SevenNet-l3i5 (machine-learned potential) gives GaTaO$_4$ [Cmc2$_1$] a volume per atom of 12.9 Å^3/atom.